Relaxed structures from a DFT study of N on Si's site near the interface of SiO2 on Si(001)

They can include metastable forms and reference structures, such as a clean host or a free molecule. Learned potentials proposed many of the starting structures, and made any amorphous part.

A periodic cell (H6NO86Si165, charge -3), relaxed in r2SCAN:
258
Lattice="12.1738 0 0 0 12.1738 0 -0.3008 0.1299 29.8115" pbc="T T T"
O 0.945 8.248 0.03
O 3.809 1.552 0.242
O 5.941 5.763 0.242
Si 9.335 11.294 0.168
Si 2.492 8.731 0.476
O 10.343 10.082 0.502
Si 2.292 0.995 0.605
Si 5.231 2.334 0.593
Si 4.692 4.696 0.578
Si 11.883 3.939 0.737
Si 11.681 7.66 0.69
Si 7.044 10.745 0.684
Si 7.372 6.512 0.755
Si 9.521 3.324 0.908
O 9.939 0.333 1.04
Si 2.381 10.956 1.687
Si 6.07 0.391 1.929
N 3.726 5.26 1.878
Si 7.093 8.623 1.891
Si 10.877 9.454 1.948
Si 1.254 2.643 1.979
Si 12.025 5.873 2.061
Si 3.409 7.004 2.06
Si 9.719 1.448 2.237
Si 8.298 4.9 2.16
Si 3.189 3.801 2.953
Si 0.496 10.505 3.146
Si 4.174 11.712 3.162
Si 6.357 4.146 3.319
Si 5.259 7.985 3.252
Si 8.966 9.106 3.309
Si 7.825 0.782 3.45
Si 11.665 1.915 3.431
Si 10.16 5.564 3.425
Si 1.566 6.758 3.443
Si 3.528 1.49 4.437
Si 5.974 6.121 4.602
Si 1.037 8.7 4.614
Si 4.728 9.869 4.578
Si 8.412 11.004 4.643
Si -0.031 0.039 4.701
Si 10.861 3.725 4.731
Si 7.197 2.567 4.802
Si 2.325 5 4.757
Si 9.592 7.381 4.767
Si 1.843 0.698 5.952
Si 5.306 1.874 5.983
Si 4.18 5.593 6.049
Si 7.743 6.742 6.046
Si 11.454 8.035 6.048
Si 2.92 9.239 5.972
Si 6.564 10.408 5.992
Si 10.255 11.614 6.011
Si 9.05 3.107 6.102
Si 0.516 4.325 6.068
Si 5.958 0.072 7.35
Si 9.654 1.258 7.402
Si 1.135 2.47 7.369
Si 4.76 3.715 7.357
Si 8.417 4.943 7.42
Si 12.089 6.181 7.386
Si 3.552 7.422 7.372
Si 7.173 8.592 7.386
Si 10.841 9.825 7.429
Si 2.341 11.055 7.357
Si 7.796 0.664 8.727
Si 11.486 1.875 8.744
Si 2.948 3.115 8.732
Si 6.577 4.303 8.749
Si 1.739 6.776 8.742
Si 0.521 10.442 8.75
Si 4.158 11.618 8.735
Si 10.26 5.561 8.75
Si 5.369 7.987 8.767
Si 9.006 9.186 8.766
Si -0.085 0.082 10.129
Si 3.552 1.283 10.094
Si 7.217 2.489 10.109
Si 10.888 3.721 10.098
Si 2.358 4.938 10.101
Si 5.971 6.126 10.127
Si 9.622 7.345 10.132
Si 1.105 8.592 10.091
Si 4.766 9.812 10.116
Si 8.413 11.031 10.106
Si 5.383 1.871 11.448
Si 2.937 9.168 11.445
Si 1.743 0.685 11.486
Si 9.053 3.121 11.456
Si 0.559 4.301 11.463
Si 4.158 5.521 11.516
Si 7.8 6.703 11.504
Si 11.469 7.953 11.452
Si 6.592 10.426 11.468
Si 10.246 11.642 11.456
Si 5.989 0.076 12.834
Si 9.671 1.317 12.821
Si 4.797 3.663 12.843
Si -0.043 6.125 12.807
Si 7.173 8.57 12.786
Si 10.825 9.785 12.774
Si 2.326 10.986 12.78
Si 1.179 2.508 12.891
Si 8.443 4.884 12.913
Si 3.524 7.371 12.853
Si 8.982 9.208 14.125
Si 0.493 10.335 14.105
Si 4.139 11.567 14.145
Si 7.827 0.757 14.175
Si 11.494 1.907 14.217
Si 10.356 5.524 14.195
Si 5.367 7.992 14.174
Si 3.048 3.02 14.291
Si 6.574 4.233 14.274
Si 1.729 6.708 14.255
Si 9.721 7.414 15.445
Si 8.372 11.073 15.45
Si -0.103 12.163 15.431
Si 5.983 6.17 15.49
Si 3.587 1.115 15.646
Si 10.926 3.717 15.633
Si 2.5 4.901 15.601
Si 1.051 8.554 15.571
Si 4.774 9.795 15.569
Si 7.154 2.401 15.758
Si 7.949 6.585 16.655
Si 10.281 11.441 16.734
Si 1.774 0.1 16.811
Si 2.832 9.364 16.832
Si 6.446 10.929 16.793
Si 8.899 3.559 16.878
Si 0.688 4.312 16.927
Si 11.251 8.476 16.896
Si 5.548 1.042 17.009
Si 4.309 5.578 17.012
O 8.309 5.07 17.177
O 10.739 9.968 17.304
O 2.316 10.823 17.365
O 0.393 5.761 17.621
H 4.799 4.374 17.754
H 10.031 0.15 17.907
O 7.843 7.611 17.928
O 1.257 0.76 18.218
O 1.065 3.357 18.215
O 3.072 8.438 18.191
O 6.892 10.156 18.2
O 9.268 3.095 18.419
O 11.35 7.843 18.411
Si 4.145 7.301 18.647
Si 7.029 8.667 18.821
Si 11.716 6.346 18.851
O 10.374 5.481 19.049
O 5.537 8.07 19
Si 1.594 2.086 19.052
Si 4.616 1.314 19.207
O 3.203 2.159 19.276
Si 9.679 4.133 19.594
O 4.343 11.987 19.825
O 3.714 6.701 20.128
O 5.621 2.091 20.229
O 0.445 6.333 20.178
O 7.842 8.784 20.218
O 8.39 4.578 20.436
O 0.797 1.97 20.465
O 10.764 3.399 20.511
H 2.152 10.953 20.59
O 6.063 5.671 20.781
O 10.597 0.844 21.12
O 8.009 1.447 21.113
H 2.45 7.906 21.103
O 8.713 11.119 21.117
Si 3.483 11.334 21.055
Si 11.54 2.174 21.182
Si 4.699 6.312 21.372
Si 6.551 1.99 21.542
Si 7.262 4.883 21.52
Si 8.129 9.67 21.536
Si 9.125 0.407 21.649
Si 0.558 6.933 21.666
O 4.226 10.033 21.675
O 1.784 7.976 21.796
O 11.363 7.704 22.026
O 6.721 3.485 22.144
O 3.365 0.264 22.238
O 5.077 7.64 22.207
O 3.985 5.178 22.276
O 6.732 9.777 22.333
O 9.211 9.025 22.53
Si 5.248 9.2 22.598
O 5.878 1.022 22.67
O 11.77 2.604 22.726
O 0.719 5.664 22.655
O 7.782 5.82 22.736
Si 4.346 1.061 23.237
O 3.898 2.606 23.152
O 9.926 4.484 23.212
Si 10.416 8.22 23.214
O 9.075 0.462 23.266
Si 3.863 4.163 23.534
Si 8.952 5.618 23.838
Si 10.985 3.448 23.863
O 9.788 6.978 24.043
O 2.422 4.407 24.203
Si 1.061 5.251 24.173
O 4.999 9.373 24.199
O 11.287 9.1 24.26
O 11.362 0.157 24.444
Si 9.905 0.84 24.594
O 5.044 4.452 24.607
O 4.254 0.381 24.712
O -0.117 4.283 24.735
O 10.12 2.433 24.768
O 1.73 11.857 25.008
O 1.178 6.583 25.055
O 4.861 6.985 25.079
O 8.364 5.155 25.251
Si 5.457 8.437 25.454
O 7.081 8.435 25.616
Si 0.245 12.051 25.628
Si 4.938 5.545 25.804
Si 3.113 12.17 25.811
O 9.15 0.301 25.885
Si 11.182 9.279 25.88
O 9.596 9.289 26.162
O -0.257 10.663 26.329
Si 1.154 7.288 26.513
O 2.279 8.452 26.503
O 0.326 1.203 26.582
O 3.6 5.199 26.602
Si 7.75 5.053 26.739
O 11.89 8.035 26.651
Si 8.068 9.192 26.674
O 2.916 1.291 26.764
O 6.233 5.622 26.753
O 7.486 10.697 26.814
O 3.357 10.904 26.782
O 4.834 8.862 26.887
O 7.582 3.5 27.101
Si 8.318 12.037 27.186
Si 3.346 9.367 27.31
Si 1.557 1.846 27.475
O 1.708 3.472 27.489
O 1.429 6.128 27.624
O 7.319 1.019 27.655
Si 2.502 4.884 27.747
O 8.69 5.879 27.76
O 8.088 8.427 28.085
Si 7.315 2.489 28.334
O 9.327 11.72 28.396
O 1.281 1.207 28.926
Si 8.661 7.104 28.872
O 3.033 9.206 28.882
O 5.865 2.593 29.024
O 3.32 4.879 29.112
H -0.219 4.429 29.151
H 6.023 10.675 29.204
O 8.513 2.779 29.366
O 10.195 7.411 29.375

A periodic cell (H6NO86Si165, charge -2, net moment 1 μB), relaxed in r2SCAN:
258
Lattice="12.1738 0 0 0 12.1738 0 -0.3008 0.1299 29.8115" pbc="T T T"
O 0.945 8.237 0.035
Si 9.341 11.291 0.164
O 3.811 1.539 0.258
O 5.928 5.754 0.273
Si 2.494 8.713 0.472
O 10.35 10.078 0.5
Si 2.294 0.977 0.6
Si 5.236 2.322 0.593
Si 4.683 4.678 0.593
Si 11.877 3.942 0.729
Si 11.68 7.653 0.69
Si 7.051 10.737 0.681
Si 7.369 6.504 0.756
Si 9.523 3.32 0.906
O 9.943 0.323 1.049
Si 2.389 10.942 1.689
Si 6.079 0.382 1.925
N 3.712 5.229 1.903
Si 7.098 8.617 1.891
Si 10.88 9.45 1.945
Si 1.231 2.622 1.962
Si 12.029 5.87 2.066
Si 3.41 6.984 2.071
Si 9.716 1.445 2.235
Si 8.311 4.9 2.161
Si 3.12 3.795 2.958
Si 0.5 10.502 3.144
Si 4.182 11.71 3.155
Si 6.381 4.143 3.309
Si 5.265 7.975 3.253
Si 8.969 9.103 3.308
Si 11.656 1.913 3.437
Si 10.166 5.563 3.429
Si 7.827 0.778 3.451
Si 1.564 6.762 3.452
Si 3.538 1.504 4.412
Si 5.985 6.112 4.596
Si 1.038 8.706 4.619
Si 4.733 9.865 4.577
Si 8.418 11.001 4.641
Si -0.027 0.038 4.699
Si 10.861 3.725 4.734
Si 7.209 2.568 4.801
Si 2.316 5.01 4.773
Si 9.596 7.381 4.768
Si 1.846 0.715 5.941
Si 5.311 1.882 5.974
Si 4.189 5.593 6.044
Si 7.747 6.742 6.047
Si 2.923 9.243 5.971
Si 6.569 10.405 5.99
Si 10.26 11.612 6.008
Si 9.054 3.106 6.107
Si 0.509 4.325 6.077
Si 11.454 8.037 6.05
Si 5.957 0.073 7.345
Si 9.66 1.256 7.401
Si 1.137 2.472 7.373
Si 4.763 3.716 7.359
Si 8.42 4.943 7.422
Si 12.089 6.184 7.389
Si 3.557 7.422 7.37
Si 7.179 8.591 7.388
Si 10.843 9.827 7.429
Si 2.349 11.064 7.351
Si 7.798 0.667 8.719
Si 11.489 1.875 8.745
Si 2.952 3.116 8.732
Si 1.745 6.778 8.74
Si 0.527 10.448 8.739
Si 4.161 11.62 8.736
Si 6.58 4.306 8.751
Si 10.261 5.563 8.752
Si 5.373 7.989 8.767
Si 9.008 9.19 8.768
Si -0.082 0.082 10.126
Si 3.555 1.285 10.091
Si 7.219 2.49 10.105
Si 10.89 3.721 10.098
Si 2.362 4.939 10.099
Si 5.973 6.13 10.125
Si 9.624 7.348 10.13
Si 1.11 8.598 10.083
Si 4.769 9.813 10.114
Si 8.409 11.035 10.102
Si 5.385 1.873 11.447
Si 11.471 7.961 11.449
Si 2.937 9.171 11.442
Si 1.744 0.687 11.484
Si 9.053 3.126 11.456
Si 0.562 4.305 11.463
Si 4.159 5.526 11.516
Si 7.803 6.708 11.503
Si 6.593 10.43 11.468
Si 10.245 11.648 11.454
Si 5.986 0.079 12.836
Si 9.67 1.321 12.82
Si 4.799 3.666 12.845
Si -0.042 6.13 12.802
Si 7.176 8.575 12.787
Si 10.823 9.791 12.77
Si 2.326 10.988 12.778
Si 1.181 2.51 12.889
Si 8.441 4.888 12.912
Si 3.522 7.376 12.851
Si 8.982 9.214 14.122
Si 0.492 10.341 14.096
Si 4.136 11.571 14.144
Si 7.824 0.764 14.17
Si 11.492 1.916 14.209
Si 10.355 5.53 14.185
Si 1.728 6.716 14.249
Si 5.367 7.997 14.17
Si 3.047 3.028 14.289
Si 6.574 4.24 14.276
Si 9.718 7.417 15.439
Si 8.368 11.08 15.446
Si -0.106 12.169 15.424
Si 5.978 6.177 15.49
Si 3.586 1.119 15.643
Si 10.926 3.725 15.632
Si 2.498 4.908 15.6
Si 1.047 8.56 15.568
Si 4.772 9.797 15.564
Si 7.148 2.408 15.756
Si 7.945 6.594 16.652
Si 10.279 11.448 16.731
Si 1.77 0.111 16.809
Si 2.829 9.366 16.829
Si 6.444 10.932 16.792
Si 8.897 3.564 16.88
Si 0.686 4.323 16.932
Si 11.247 8.474 16.896
Si 5.54 1.05 17.013
Si 4.304 5.585 17.012
O 8.304 5.075 17.157
O 10.734 9.97 17.282
O 2.317 10.832 17.344
O 0.39 5.775 17.615
H 4.789 4.368 17.734
H 10.034 0.158 17.904
O 7.843 7.623 17.919
O 1.251 0.767 18.212
O 1.065 3.36 18.207
O 3.07 8.439 18.183
O 6.89 10.162 18.196
O 9.262 3.1 18.416
O 11.342 7.848 18.408
Si 4.143 7.305 18.652
Si 7.029 8.674 18.823
Si 11.712 6.35 18.854
O 10.372 5.479 19.036
O 5.537 8.076 18.987
Si 1.591 2.09 19.054
Si 4.612 1.313 19.218
O 3.202 2.162 19.267
Si 9.678 4.135 19.597
O 4.333 11.984 19.82
O 3.715 6.703 20.128
O 5.621 2.088 20.229
O 0.442 6.337 20.177
O 7.842 8.789 20.216
O 8.389 4.585 20.433
O 0.795 1.973 20.462
O 10.767 3.401 20.503
H 2.15 10.949 20.595
O 6.062 5.673 20.779
O 10.595 0.846 21.114
O 8.009 1.448 21.111
H 2.449 7.912 21.106
O 8.711 11.121 21.115
Si 3.48 11.331 21.061
Si 11.538 2.175 21.183
Si 4.699 6.311 21.377
Si 6.552 1.989 21.545
Si 7.26 4.885 21.52
Si 8.129 9.672 21.539
Si 9.124 0.407 21.649
Si 0.557 6.935 21.669
O 4.227 10.033 21.677
O 1.781 7.98 21.797
O 11.361 7.703 22.027
O 6.72 3.486 22.141
O 3.365 0.268 22.235
O 5.074 7.64 22.208
O 3.985 5.175 22.277
O 6.731 9.776 22.332
O 9.212 9.025 22.529
Si 5.248 9.199 22.603
O 5.879 1.02 22.67
O 11.767 2.605 22.724
O 0.724 5.664 22.654
O 7.78 5.821 22.736
Si 4.347 1.059 23.241
O 3.901 2.605 23.155
O 9.924 4.483 23.21
Si 10.415 8.22 23.217
O 9.077 0.463 23.264
Si 3.863 4.161 23.538
Si 8.951 5.617 23.838
Si 10.983 3.449 23.864
O 9.785 6.977 24.043
O 2.422 4.406 24.208
Si 1.062 5.25 24.173
O 5.001 9.37 24.203
O 11.287 9.098 24.263
O 11.36 0.155 24.448
Si 9.904 0.839 24.595
O 5.044 4.451 24.612
O 4.253 0.374 24.712
O -0.118 4.284 24.734
O 10.12 2.433 24.769
O 1.73 11.853 25.011
O 1.179 6.581 25.058
O 4.858 6.981 25.089
O 8.365 5.153 25.251
Si 5.457 8.434 25.459
O 7.081 8.43 25.621
Si 0.244 12.047 25.63
Si 4.939 5.541 25.811
Si 3.113 12.165 25.813
O 9.144 0.302 25.884
Si 11.183 9.276 25.884
O 9.597 9.285 26.169
O -0.258 10.661 26.333
Si 1.154 7.284 26.516
O 2.279 8.447 26.509
O 0.326 1.2 26.584
O 3.608 5.189 26.619
Si 7.752 5.046 26.738
O 11.89 8.032 26.656
Si 8.069 9.187 26.677
O 2.918 1.289 26.764
O 6.236 5.617 26.759
O 7.488 10.692 26.824
O 3.354 10.902 26.791
O 4.836 8.862 26.893
O 7.585 3.494 27.1
Si 8.319 12.034 27.186
Si 3.347 9.364 27.312
Si 1.558 1.841 27.473
O 1.709 3.467 27.504
O 1.431 6.124 27.629
O 7.317 1.012 27.666
Si 2.502 4.88 27.756
O 8.692 5.868 27.765
O 8.089 8.421 28.09
Si 7.317 2.485 28.333
O 9.332 11.722 28.396
O 1.288 1.194 28.925
Si 8.657 7.095 28.87
O 3.037 9.195 28.888
O 5.868 2.595 29.03
H -0.219 4.434 29.146
O 3.309 4.879 29.132
H 6.022 10.666 29.206
O 8.512 2.777 29.369
O 10.189 7.398 29.388

A periodic cell (H6NO86Si165, charge -1), relaxed in r2SCAN:
258
Lattice="12.1738 0 0 0 12.1738 0 -0.3008 0.1299 29.8115" pbc="T T T"
O 0.96 8.331 0.002
Si 9.287 11.314 0.117
O 5.97 5.813 0.27
Si 2.485 8.888 0.404
O 3.754 1.726 0.462
O 10.323 10.138 0.503
Si 11.696 7.719 0.643
Si 2.271 1.051 0.694
Si 5.219 2.47 0.713
Si 4.681 4.834 0.714
Si 7.403 6.57 0.745
Si 7.007 10.781 0.667
Si 11.871 3.938 0.809
Si 9.513 3.352 0.932
O 9.836 0.387 0.97
Si 2.349 11.006 1.716
Si 6.019 0.42 1.94
Si 7.146 8.685 1.878
Si 10.876 9.484 1.924
N 3.89 5.623 2.037
Si 12.081 5.93 2.005
Si 3.495 7.377 2.002
Si 0.974 2.456 2.11
Si 9.562 1.423 2.212
Si 8.369 4.975 2.151
Si 0.492 10.478 3.163
Si 4.144 11.729 3.168
Si 6.479 4.222 3.309
Si 1.639 6.849 3.329
Si 5.357 8.13 3.287
Si 9.005 9.116 3.311
Si 10.248 5.562 3.415
Si 7.745 0.747 3.47
Si 11.421 1.734 3.49
Si 3.255 5.222 3.652
Si 2.205 3.242 3.969
Si 6.167 6.218 4.574
Si 1.088 8.686 4.629
Si 4.77 9.943 4.639
Si 3.451 1.317 4.67
Si 10.814 3.653 4.711
Si 9.694 7.388 4.748
Si 8.419 10.991 4.656
Si 7.189 2.574 4.791
Si 12.094 12.116 4.764
Si 0.653 4.07 5.821
Si 4.302 5.585 5.808
Si 5.333 1.868 6.021
Si 11.536 7.985 6.047
Si 2.964 9.211 5.97
Si 6.606 10.414 6.038
Si 1.75 0.551 6.1
Si 9.032 3.071 6.114
Si 7.878 6.774 6.052
Si 10.237 11.536 6.063
Si 0.065 6.027 7.203
Si 4.756 3.748 7.281
Si 3.599 7.328 7.252
Si 5.984 0.06 7.391
Si 9.666 1.223 7.413
Si 1.12 2.405 7.401
Si 8.45 4.926 7.411
Si 7.222 8.575 7.4
Si 2.358 10.933 7.437
Si 10.862 9.744 7.452
Si 7.821 0.647 8.748
Si 2.971 3.097 8.692
Si 6.58 4.303 8.712
Si 10.37 5.489 8.651
Si 1.795 6.701 8.653
Si 5.387 7.923 8.71
Si 11.482 1.835 8.772
Si 9.036 9.144 8.794
Si 0.521 10.373 8.784
Si 4.182 11.583 8.76
Si 3.574 1.272 10.074
Si 7.224 2.489 10.089
Si 10.909 3.696 10.095
Si 2.389 4.903 10.076
Si 5.992 6.102 10.108
Si 9.693 7.269 10.078
Si 1.137 8.501 10.053
Si 4.793 9.746 10.088
Si 8.436 11.002 10.113
Si -0.068 12.213 10.137
Si 5.401 1.854 11.437
Si 9.062 3.117 11.447
Si 11.5 7.905 11.439
Si 2.956 9.118 11.414
Si 1.764 0.667 11.474
Si 0.587 4.279 11.451
Si 4.179 5.495 11.5
Si 7.85 6.661 11.462
Si 6.61 10.38 11.453
Si 10.262 11.621 11.467
Si 2.349 10.951 12.745
Si 9.684 1.308 12.81
Si 4.814 3.642 12.842
Si -0.021 6.091 12.805
Si 3.544 7.341 12.842
Si 7.217 8.53 12.761
Si 10.848 9.75 12.755
Si 5.999 12.219 12.812
Si 1.199 2.488 12.883
Si 8.453 4.865 12.911
Si 7.834 0.743 14.149
Si 5.396 7.966 14.146
Si 9.006 9.183 14.109
Si 0.516 10.319 14.074
Si 4.151 11.544 14.123
Si 11.506 1.907 14.203
Si 10.366 5.506 14.182
Si 1.75 6.692 14.245
Si 3.061 3.012 14.285
Si 6.587 4.224 14.276
Si 9.734 7.394 15.438
Si 8.383 11.058 15.422
Si -0.085 12.15 15.404
Si 5.99 6.162 15.49
Si 4.796 9.772 15.538
Si 3.602 1.096 15.624
Si 10.936 3.711 15.639
Si 2.514 4.89 15.605
Si 1.066 8.543 15.553
Si 7.159 2.385 15.745
Si 7.956 6.584 16.656
Si 10.294 11.433 16.706
Si 1.787 0.098 16.802
Si 2.85 9.348 16.81
Si 6.46 10.915 16.774
Si 8.9 3.546 16.885
Si 0.696 4.321 16.937
Si 11.266 8.459 16.886
Si 5.549 1.037 17.004
Si 4.319 5.573 17.019
O 8.3 5.056 17.139
O 10.748 9.956 17.255
O 2.343 10.818 17.317
O 0.424 5.77 17.634
H 4.81 4.351 17.727
H 10.047 0.15 17.873
O 7.861 7.608 17.927
O 1.274 0.75 18.208
O 1.058 3.337 18.194
O 3.086 8.426 18.163
O 6.911 10.149 18.174
O 9.245 3.098 18.428
O 11.364 7.844 18.4
Si 4.158 7.301 18.656
Si 7.047 8.669 18.824
Si 11.718 6.345 18.858
O 10.373 5.474 18.993
O 5.551 8.076 18.977
Si 1.595 2.08 19.05
Si 4.622 1.335 19.214
O 3.207 2.175 19.251
Si 9.676 4.148 19.595
O 4.344 12.012 19.825
O 3.722 6.721 20.137
O 5.63 2.127 20.211
O 0.404 6.333 20.208
O 7.849 8.808 20.219
O 8.401 4.626 20.437
O 0.795 1.975 20.457
O 10.775 3.422 20.495
H 2.144 11.005 20.599
O 6.068 5.712 20.792
O 10.594 0.873 21.124
O 8.008 1.479 21.108
H 2.436 7.917 21.087
O 8.716 11.152 21.105
Si 3.473 11.385 21.069
Si 11.541 2.197 21.184
Si 4.71 6.356 21.394
Si 6.554 2.031 21.536
Si 7.272 4.926 21.528
Si 8.133 9.706 21.537
Si 9.12 0.437 21.65
Si 0.548 6.956 21.689
O 4.215 10.091 21.695
O 1.762 8.015 21.769
O 6.729 3.524 22.137
O 11.357 7.719 22.077
O 3.354 0.342 22.226
O 5.085 7.698 22.2
O 4 5.25 22.33
O 6.732 9.828 22.322
O 9.214 9.067 22.534
Si 5.249 9.255 22.601
O 5.863 1.079 22.663
O 11.767 2.643 22.722
O 0.752 5.696 22.682
O 7.785 5.857 22.751
O 3.896 2.692 23.15
Si 4.332 1.143 23.228
O 9.967 4.58 23.195
Si 10.408 8.269 23.248
O 9.062 0.492 23.266
Si 3.869 4.234 23.585
Si 10.984 3.505 23.85
Si 8.96 5.668 23.852
O 9.755 7.047 24.091
Si 1.062 5.293 24.21
O 4.998 9.417 24.199
O 2.443 4.486 24.283
O 11.277 9.164 24.285
O 11.299 0.252 24.541
Si 9.837 0.927 24.61
O 4.224 0.49 24.711
O 10.062 2.522 24.734
O -0.107 4.3 24.747
O 5.033 4.5 24.684
O 1.683 12.012 25.024
O 1.133 6.627 25.095
O 4.82 7.035 25.128
O 8.386 5.152 25.257
Si 5.447 8.488 25.459
O 7.072 8.484 25.615
Si 0.214 12.156 25.693
Si 3.084 0.113 25.805
O 9.013 0.452 25.887
Si 4.94 5.605 25.871
Si 11.175 9.363 25.903
O 9.584 9.398 26.176
O -0.251 10.74 26.365
Si 1.135 7.358 26.537
O 2.268 8.516 26.494
O 0.316 1.29 26.682
Si 7.761 5.088 26.742
O 11.877 8.118 26.685
Si 8.05 9.262 26.665
O 3.341 10.989 26.723
O 2.911 1.374 26.814
O 3.667 5.248 26.772
O 6.273 5.72 26.763
O 7.428 10.755 26.811
O 4.826 8.949 26.884
O 7.524 3.547 27.135
Si 8.238 12.107 27.188
Si 3.333 9.465 27.256
Si 1.567 1.935 27.545
O 1.746 3.558 27.617
O 1.435 6.219 27.67
O 7.25 1.063 27.766
O 8.716 5.908 27.762
Si 2.513 4.99 27.873
O 8.087 8.479 28.073
Si 7.279 2.559 28.39
O 9.289 11.734 28.353
Si 8.674 7.156 28.839
O 3.01 9.379 28.836
O 1.313 1.291 29.009
O 5.859 2.712 29.154
H -0.124 4.214 29.223
H 5.947 10.668 29.22
O 3.224 5.063 29.314
O 10.21 7.468 29.344
O 8.522 2.861 29.369
